Simulation summary

formula & symmetry & theory & result \\
\hline
D022 TaNi3 & I4/mmm & GGA-PBEsol & ρph(300 K) along the most conductive axis 8.58 μΩ cm; electrical resistivity anisotropy ratio (max/min) 1.45; line resistivity at 8 nm linewidth and 300 K (square cross-section) 19.0 μΩ cm \\
Mg4PdPt3 & P4/mmm & GGA-PBEsol & ρph(300 K) along the most conductive axis 2.51 μΩ cm; electrical resistivity anisotropy ratio (max/min) 1.54; line resistivity at 8 nm linewidth and 300 K (square cross-section) 10.6 μΩ cm \\
hexagonal Rh3InSnSb & P-6m2, hexagonal & GGA-PBEsol & ρph(300 K) along the most conductive axis 3.23 μΩ cm; electrical resistivity anisotropy ratio (max/min) 17.51; line resistivity at 8 nm linewidth and 300 K (square cross-section) 5.3 μΩ cm \\
Zr6CuTe2 & P-62m & GGA-PBEsol & ρph(300 K) along the most conductive axis 24.18 μΩ cm; electrical resistivity anisotropy ratio (max/min) 8.44; phonon contribution to the electrical resistivity at 77 K (Ziman formula) 8.93 μΩ cm; temperature coefficient of resistivity (TCR) due to electron-phonon scattering at room temperature 0.36 % per K; electron momentum relaxation time at room temperature (Drude model) 17.2 fs; Drude plasma frequency ωp from PBEsol 2.20 eV \\